compound; space group; system; theory; result
FePt6Pd; No. 123; -; GGA-PBEsol; V/N 15 A^3/atom
Co2Al3; No. 139; -; PBEsol+SOC; calculated VBM–CBM gap 0.0 eV
Mn6CN2; No. 162; under 15 GPa pressure; GGA-PBEsol; calculated VBM–CBM gap 0.0 eV
CrPt2Cu; No. 123; -; HSE; net spin moment 0.0 μ_B/atom